First-principles data

We ran MACE-MPA-0+D3(BJ) (machine-learned potential) on the neutral Li interstitial in Na7Al3O8 (P-1) (36-atom cell, from the pure elements) and found that its formation energy is 0.15 eV.
We ran DFT (LDA) on a C-for-N substitution (next to 2 In and 4 Sc) in ordered Sc0.8In0.2N (C2/m) (1 in 15) (remark: doubtful: it includes the strain energy of another functional's geometry) and found that its substitution energy is 4.67 eV.
We ran revTPSS on WSO2 (P4/mmm) (remark: doubtful: it includes the strain energy of another functional's geometry) and found that its energy of mixing from WO3 and WS3 in the Pm-3m structure is 12.74 meV/atom.
We ran DFT (PBEsol) on a (010)-oriented surface of indium(I) iodide (Cmcm) (12.4 Å film) and found that its surface energy is 0.14 J/m².
When a (110)-oriented surface of ordered Sn0.5Si0.5O2 (I41/amd) (7.0 Å film) is calculated with DFT (PBE), the calculated smallest direct gap is 1.696 eV.
When a Pb-for-Al substitution (next to 1 As and 3 Sb) in Al3BiAsSb (P3m1) (1 in 12) is calculated with DFT (LDA), the substitution energy is 1.37 eV.
When a Ge-for-Ga substitution in InGaO3 (R3c) (1 in 8) is calculated with PBEsol+D3, the calculated widest gap near the Fermi level is 1.471 eV and the calculated gap between filled and empty levels is 0.000 eV. Measurements on undoped InGaO3 (β-Ga2O3 type, C2/m) find a band gap of 3.3 eV (approximate).
We ran DFT (PBEsol) on a neutral Mg vacancy (site 2 of 2) in Mg2CdZnO4 (P3m1) (32-atom cell, from the pure elements) and found that its formation energy is 8.04 eV.
We ran hybrid DFT (HSE06) on a nanosheet of GeSb2S2Te2 (R3m) (2 layers) (remark: doubtful: the step to a band edge, which was taken from another method's bands, may not hold here) and found that its work function is 3.62 eV.
We ran DFT (PBEsol) on a neutral La-on-Ga antisite in La2GaAl2As (Imm2) (30-atom cell) and found that its density of states within about 0.4 eV of the Fermi level is 0.445 states/eV per atom.
When InGaAl2Sb4 (Amm2) is calculated with DFT (r2SCAN), the calculated widest gap near the Fermi level is 0.456 eV and the calculated gap between filled and empty levels is 0.456 eV.
We ran PET-OMat-S (machine-learned potential) on a Li-for-Ag substitution (site 2 of 3) in AuAg5 (P-3m1) (1 in 20) and found that its substitution energy is -0.61 eV.
When a Cd-for-Ga substitution in gallium nitride (1 in 18) is calculated with DFT (PBE) (remark: doubtful: it includes the strain energy of another functional's geometry), the substitution energy is 3.73 eV.
When Se substituting for I (next to 2 I) in SbI3Cl8 (P-1) (8.33% Se) is calculated with PBE+D3(BJ), the mean distance from the doped site to its 2 nearest neighbours is 2.488 Å and the change in volume per atom is 1.032 %.
We ran DFT (r2SCAN) on Br substituting for S in MgBe4SSe4 (Imm2) (1 in 5) and found that its calculated widest gap near the Fermi level is 2.932 eV and its calculated gap between filled and empty levels is 0.000 eV.
We ran PET-MAD-S 1.6+D3(BJ) (machine-learned potential) on a nanosheet of HfSSe (Cm) (1 layer) and found that its cleavage energy is 0.33 J/m².
When a (11-20)-oriented surface of ordered AlAs0.5Sb0.5 (R3m) (4.2 Å film) is calculated with hybrid DFT (HSE06), the electron affinity is 3.49 eV.
We ran rev-vdW-DF2 on an As-for-Se substitution (next to 3 Ge) in GeSb2Se4 (R3m) (1 in 16) and found that its substitution energy is 0.98 eV.
We ran MACE-MPA-0 (machine-learned potential) on a (010)-oriented surface of Ge2ScSbTe5 (Cm) (8.9 Å film) and found that its surface energy is 0.15 J/m².
We ran DFT (r2SCAN) on Sn substituting for Sc (site 2 of 2) in YSc4N5 (C2/m) (1 in 12) and found that its lattice constant a is 10.78 Å, its lattice constant b is 3.247 Å, its lattice constant c is 7.967 Å, its mean distance from the doped site to its 6 nearest neighbours is 2.270 Å and its change in volume per atom is -0.007 %.
We ran DFT (PBEsol) on Sr2Bi (I4/mmm) and found that its formation energy is -0.80 eV per atom.
When the (10-10) surface of hcp Sc (P63/mmc) (11.5 Å film) is calculated with DFT (PBE), the mean distance to the nearest neighbour is 3.154 Å, the distance between the film's outermost nuclei is 9.428 Å and the shortest distance between two atoms is 3.105 Å.
We ran DFT (PBE) on KLaTe2 (R-3m) and found that its calculated widest gap near the Fermi level is 1.690 eV and its calculated gap between filled and empty levels is 1.690 eV.
When the (100) surface of Co2Al3 (C2/m) (3.7 Å film) is calculated with DFT (PBE), the density of states within about 0.2 eV of the Fermi level is 0.630 states/eV per atom.
When a neutral Se vacancy in a sheet of TiSSe (36-atom cell, from the pure elements) is calculated with DFT (r2SCAN) (remark: doubtful: it includes the strain energy of another functional's geometry), the formation energy is 1.49 eV.
When a (11-20)-oriented surface of NaSnP (P63mc) (7.7 Å film) is calculated with DFT (PBE) (remark: doubtful: it includes the strain energy of another functional's geometry), the surface energy is 0.54 J/m².
We ran DFT (PBEsol) on a (100)-oriented surface of C54 titanium digermanide (Fddd) (3.7 Å film) and found that its work function is 4.08 eV.
When InGaPAs (Pmm2) is calculated with PET-MAD-S 1.6+D3(BJ) (machine-learned potential), the bulk modulus is 67 GPa.
When a (110)-oriented surface of TiNbSi4 (F222) (6.2 Å film) is calculated with PET-OMat-S (machine-learned potential), the surface energy is 2.27 J/m².
When gamma-titanium aluminide (P4/mmm) is calculated with PET-OMAD-S (machine-learned potential), the volume is 15.8 Å³ per atom.
When Ga6TeS2Se3 (P321) is calculated with PBE+D3(BJ), the mean electron effective mass is 0.13 electron masses.
We ran DFT (LDA) on Ta2Ga3Ag3 (P-4m2) (remark: doubtful: it includes the strain energy of another functional's geometry) and found that its formation energy is 0.25 eV per atom.